First-principles data

NbHfZrN₃ (space group P3m1) / DFT-PBEsol / lowest zone-centre optic mode frequency (negative when imaginary): 124.8 cm-1